DFT results

ordered Sn₀.₂₅Ge₀.₇₅S (Pm, #6), -2.4% biaxial strain in the (001) plane; r²SCAN+rVV10; volume 21.1 Å3/atom
ordered W₀.₅Mo₀.₅O₃ (R3m, #160), at 8 GPa; HSE06; minimum optical phonon frequency ω_min at the Γ point (imaginary modes negative) -105.6 cm^-1
ordered In₀.₅Al₀.₅Sb (P3m1, #156), -2.25% biaxial strain in the (0001) plane; r2SCAN; theoretical min. direct gap 0.832 eV
ZrTaSnTe₆ (P3m1, #156); HSE06+D3(BJ); single-crystal elastic constant C33 64.54 GPa; single-crystal elastic constant C44 20.96 GPa; Voigt-Reuss-Hill Poisson ratio ν_VRH 0.247